TlZnInCl6 (P312)
functional: HSE06
calculated min. direct gap: 4.29 eV
calculated E_gap with SO coupling: 4.10 eV
calculated minimum direct band gap with spin-orbit coupling: 4.14 eV